LDA on r2SCAN+rVV10 geometries gives ferroelectric orthorhombic (Pca2_1) Hf₀.₅Zr₀.₅O₂(001) sandwiched between short-circuited W(001) electrodes (t_FE = 8 cation layers, cation-ordered, W (bcc) strained to the FE, abrupt interfaces, single domain, P referenced to Fm-3m fluorite) (remark: the same calculation in r2SCAN+rVV10 missed its lab check; the electrode is strained by up to 5.2%; includes any change in the interface's bonding) a change in the electron barrier on polarization switching (pointing away from the electrode minus toward it) of -0.19 eV.

RPBE on r2SCAN+rVV10 geometries gives a ferroelectric Pca2_1 Hf₀.₅Zr₀.₅O₂(111) film sandwiched between Ru(0001) electrodes under short-circuit conditions (6 cation planes thick, ordered alloy, hcp Ru strained to fit the film, abrupt single-domain model, polarization counted from cubic fluorite, with 1/4 O removed for each outermost cation at its top interface, at the top electrode) (remark: the same calculation in r2SCAN+rVV10 missed its lab check; includes any change in the interface's bonding) a change in the electron barrier on polarization switching (pointing away from the electrode minus toward it) of -0.19 eV.

RPBE on r2SCAN+rVV10 geometries predicts that a ferroelectric Pca2_1 Hf₀.₅Zr₀.₅O₂(001) film sandwiched between Pt(110) electrodes under short-circuit conditions (8 cation layers thick, ordered alloy, fcc Pt strained to match the film, abrupt interfaces, single domain, polarization relative to cubic fluorite) (remark: the same calculation in r2SCAN+rVV10 missed its lab check; the electrode is strained by up to 5.7%; an electrode reconstructed; includes any change in the interface's bonding) has a change in the electron barrier on polarization switching (pointing away from the electrode minus toward it) of -0.46 eV.

RPBE on r2SCAN+rVV10 geometries predicts that a ferroelectric Pca2_1 Hf₀.₅Zr₀.₅O₂(001) film sandwiched between Mo(110) electrodes under short-circuit conditions (8 cation planes thick, ordered alloy, bcc Mo strained to fit the film, abrupt single-domain model, polarization counted from cubic fluorite, with 1/2 O removed and 1/2 N added for each outermost cation at its top interface, at the bottom electrode) (remark: the same calculation in r2SCAN+rVV10 missed its lab check; includes any change in the interface's bonding) has a change in the electron barrier on polarization switching (pointing away from the electrode minus toward it) of 0.18 eV.

PBEsol on r2SCAN+rVV10 geometries gives a PbTiO₃(001) thin-film capacitor (polar tetragonal P4mm phase) with Rh-terminated RhAl(001) electrodes at zero bias (short circuit) (16 cation planes thick, ending in TiO2 below and PbO above, CsCl-type RhAl strained to fit the film, abrupt single-domain model, at the top electrode) (remark: the same calculation in r2SCAN+rVV10 missed its lab check; the electrode is strained by up to 7.8%; carriers spilled into the film in r2SCAN+rVV10, so barriers and fields reflect a pinned band edge, not the interface; includes any change in the interface's bonding) a change in the electron barrier on polarization switching (pointing away from the electrode minus toward it) of 0.16 eV.

PBEsol on r2SCAN+rVV10 geometries predicts that a tetragonal BaTiO₃(001) thin film (space group P4mm) with aluminum (001) top and bottom electrodes shorted together (17 cation planes thick, ending in TiO2, fcc Al strained to fit the film, abrupt single-domain model) (remark: the same calculation in r2SCAN+rVV10 missed its lab check; carriers spilled into the film in r2SCAN+rVV10, so barriers and fields reflect a pinned band edge, not the interface; includes any change in the interface's bonding) has a change in the electron barrier on polarization switching (pointing away from the electrode minus toward it) of -0.02 eV.

RPBE on r2SCAN+rVV10 geometries predicts that a polar Pca2_1 Hf₀.₅Zr₀.₅O₂(001) slab between the Ti faces of two TiN(111) electrodes shorted together (8 cation planes thick, ordered alloy, rock-salt TiN strained to fit the film, abrupt single-domain model, polarization counted from cubic fluorite, with 1/2 O removed for each outermost cation at its top interface, at the top electrode) (remark: the same calculation in r2SCAN+rVV10 missed its lab check; includes any change in the interface's bonding) has a change in the electron barrier on polarization switching (pointing away from the electrode minus toward it) of 0.36 eV.

r2SCAN+rVV10 predicts that a shorted capacitor of polar (Pca21) ZrO2 (001) between W(110) electrodes (8 cation planes thick, bcc W strained to fit the film, abrupt single-domain model, polarization counted from cubic fluorite) (remark: this method missed its lab check; includes any change in the interface's bonding) has a change in the electron barrier on polarization switching (pointing away from the electrode minus toward it) of -0.13 eV, a change in the electron barrier on polarization switching (pointing away from the electrode minus toward it, scaled to a thick film) of -0.12 eV and an effective screening length of -0.010 Å.

TASK on r2SCAN+rVV10 geometries gives a shorted capacitor of wurtzite Al0.67Sc0.33N (0001) between C-ended TiC(111) electrodes (8 cation planes thick, ordered alloy with zigzag chains of the rarer cation, rock-salt TiC strained to fit the film, single domain) (remark: the same calculation in r2SCAN+rVV10 missed its lab check; the electrode is strained by up to 7.1%; an electrode reconstructed; an interface reacted; a band edge is near the Fermi level in r2SCAN+rVV10, so carriers may spill into the film; includes any change in the interface's bonding) a change in the electron barrier on polarization switching (pointing away from the electrode minus toward it) of 1.69 eV.

PBEsol with a finer k-mesh on r2SCAN+rVV10 geometries predicts that a shorted capacitor of wurtzite Al0.67Sc0.33N (0001) between Al(111) electrodes (8 cation planes thick, ordered alloy with zigzag chains of the rarer cation, fcc Al strained to fit the film, abrupt single-domain model, with 1/3 N added for each outermost cation at its top interface, at the bottom electrode) (remark: the same calculation in r2SCAN+rVV10 missed its lab check; an electrode reconstructed; includes any change in the interface's bonding) has a change in the electron barrier on polarization switching (pointing away from the electrode minus toward it) of -0.22 eV.

LDA on r2SCAN+rVV10 geometries gives a hexagonal wurtzite Ga₀.₆₇Sc₀.₃₃N(0001) slab between the N-terminated (111) surfaces of two TiN electrodes shorted together (8-cation-layer film, minority cations ordered in zigzag chains, NaCl-type TiN electrodes strained to the film's lattice, monodomain, sharp interfaces) (remark: the same calculation in r2SCAN+rVV10 missed its lab check; includes any change in the interface's bonding) a change in the electron barrier on polarization switching (pointing away from the electrode minus toward it) of 0.55 eV.

RPBE on r2SCAN+rVV10 geometries predicts that a shorted capacitor of wurtzite Al0.67Sc0.33N (0001) between Al-ended RhAl(001) electrodes (8 cation planes thick, ordered alloy with zigzag chains of the rarer cation, CsCl-type RhAl strained to fit the film, abrupt single-domain model) (remark: the same calculation in r2SCAN+rVV10 missed its lab check; the electrode is strained by up to 5.3%; includes any change in the interface's bonding) has a change in the electron barrier on polarization switching (pointing away from the electrode minus toward it) of -1.03 eV.

r2SCAN+rVV10 gives a shorted capacitor of tetragonal (P4mm) PbTiO3 (001) between Pt(001) electrodes (17 cation planes thick, ending in PbO, fcc Pt strained to fit the film, abrupt single-domain model, with Sr in place of all the outermost cations at its top interface, at the top electrode) (remark: this method missed its lab check; carriers spilled into the film in r2SCAN+rVV10, so barriers and fields reflect a pinned band edge, not the interface; includes any change in the interface's bonding) a change in the electron barrier on polarization switching (pointing away from the electrode minus toward it) of 1.94 eV, a change in the electron barrier on polarization switching (pointing away from the electrode minus toward it, scaled to a thick film) of 2.45 eV and an effective screening length of 0.118 Å.

PBEsol on r2SCAN+rVV10 geometries gives a hexagonal wurtzite AlN(0001) slab between the N-terminated (111) surfaces of two NbN electrodes shorted together (8 cation layers, mismatch taken up by straining the rock-salt NbN, abrupt interfaces, no domain walls) (remark: the same calculation in r2SCAN+rVV10 missed its lab check; an electrode reconstructed; includes any change in the interface's bonding) a change in the electron barrier on polarization switching (pointing away from the electrode minus toward it) of 0.83 eV.

LDA on r2SCAN+rVV10 geometries gives tetragonal-phase (P4mm) PbTiO₃(001) with SrO-terminated SrNbO₃(001) top and bottom contacts shorted together (monodomain ferroelectric of 17 cation planes with TiO₂ terminations, cubic-perovskite-type SrNbO₃ epitaxially strained to it, atomically sharp interfaces) (remark: the same calculation in r2SCAN+rVV10 missed its lab check; sensitive to the k-mesh; carriers spilled into the film in r2SCAN+rVV10, so barriers and fields reflect a pinned band edge, not the interface; includes any change in the interface's bonding) a change in the electron barrier on polarization switching (pointing away from the electrode minus toward it) of 0.54 eV.

r2SCAN+rVV10 gives the short-circuited Re/wz-AlN/Re heterostructure with all layers (0001)-oriented (8 cation planes thick, hcp Re strained to fit the film, abrupt single-domain model) (remark: this method missed its lab check; includes any change in the interface's bonding) a change in the electron barrier on polarization switching (pointing away from the electrode minus toward it) of -0.25 eV, a change in the electron barrier on polarization switching (pointing away from the electrode minus toward it, scaled to a thick film) of -0.24 eV and an effective screening length of -0.008 Å.

RPBE on r2SCAN+rVV10 geometries predicts that a shorted capacitor of wurtzite GaN (0001) between Au(111) electrodes (8 cation planes thick, fcc Au strained to fit the film, abrupt single-domain model) (remark: the same calculation in r2SCAN+rVV10 missed its lab check; includes any change in the interface's bonding) has a change in the electron barrier on polarization switching (pointing away from the electrode minus toward it) of 0.75 eV.

r2SCAN+rVV10 predicts that a shorted capacitor of tetragonal (P4mm) KNbO3 (001) between TiN(001) electrodes (17 cation planes thick, ending in NbO2, rock-salt TiN strained to fit the film, abrupt single-domain model) (remark: this method missed its lab check; the electrode is strained by up to 6.0%; sensitive to the k-mesh; carriers spilled into the film in r2SCAN+rVV10, so barriers and fields reflect a pinned band edge, not the interface; includes any change in the interface's bonding) has a change in the electron barrier on polarization switching (pointing away from the electrode minus toward it) of 0.03 eV, a change in the electron barrier on polarization switching (pointing away from the electrode minus toward it, scaled to a thick film) of 0.03 eV and an effective screening length of 0.004 Å.

RPBE on r2SCAN+rVV10 geometries predicts that a shorted capacitor of wurtzite AlN (0001) between IrAl(110) electrodes (8 cation planes thick, CsCl-type IrAl strained to fit the film, abrupt single-domain model) (remark: the same calculation in r2SCAN+rVV10 missed its lab check; the electrode is strained by up to 5.8%; sensitive to the k-mesh; includes any change in the interface's bonding) has a change in the electron barrier on polarization switching (pointing away from the electrode minus toward it) of -0.03 eV.

r2SCAN+rVV10 gives a polar Pca2_1 ZrO₂(001) slab between the N faces of two WN(0001) electrodes shorted together (8 cation layers, mismatch taken up by straining the NiAs-type WN, abrupt interfaces, no domain walls, P = 0 taken at cubic fluorite) (remark: this method missed its lab check; the electrode is strained by up to 6.8%; an electrode reconstructed; includes any change in the interface's bonding) a change in the electron barrier on polarization switching (pointing away from the electrode minus toward it) of -1.64 eV, a change in the electron barrier on polarization switching (pointing away from the electrode minus toward it, scaled to a thick film) of -1.10 eV and an effective screening length of -0.089 Å.

RPBE on r2SCAN+rVV10 geometries predicts that a shorted capacitor of wurtzite ZnO (0001) between Si-ended NiSi2(111) electrodes (8 cation planes thick, fluorite-type NiSi2 strained to fit the film, abrupt single-domain model) (remark: the same calculation in r2SCAN+rVV10 missed its lab check; carriers spilled into the film in r2SCAN+rVV10, so barriers and fields reflect a pinned band edge, not the interface; includes any change in the interface's bonding) has a change in the electron barrier on polarization switching (pointing away from the electrode minus toward it) of -0.58 eV.

PBEsol on r2SCAN+rVV10 geometries predicts that a shorted capacitor of wurtzite AlN (0001) between MoO2-ended SrMoO3(001) electrodes (8 cation planes thick, cubic perovskite SrMoO3 strained to fit the film, single domain) (remark: the same calculation in r2SCAN+rVV10 missed its lab check; an electrode reconstructed; an interface reacted; sensitive to spin; includes any change in the interface's bonding) has a change in the electron barrier on polarization switching (pointing away from the electrode minus toward it) of 1.20 eV.

LDA on r2SCAN+rVV10 geometries predicts that a KNbO₃(001) thin-film capacitor (polar tetragonal P4mm phase) with Rh-terminated RhAl(001) electrodes at zero bias (short circuit) (ferroelectric thickness 17 cation layers, KO terminal planes, CsCl-structure RhAl contacts strained to match the film, ideally abrupt interfaces, one domain) (remark: the same calculation in r2SCAN+rVV10 missed its lab check; the electrode is strained by up to 5.6%; carriers spilled into the film in r2SCAN+rVV10, so barriers and fields reflect a pinned band edge, not the interface; includes any change in the interface's bonding) has a change in the electron barrier on polarization switching (pointing away from the electrode minus toward it) of 0.78 eV.

PBEsol on r2SCAN+rVV10 geometries predicts that the short-circuited Ti/wz-AlN/Ti heterostructure with all layers (0001)-oriented (8 cation planes thick, hcp Ti strained to fit the film, single domain) (remark: the same calculation in r2SCAN+rVV10 missed its lab check; the electrode is strained by up to 5.9%; an interface reacted; includes any change in the interface's bonding) has a change in the electron barrier on polarization switching (pointing away from the electrode minus toward it) of -0.98 eV.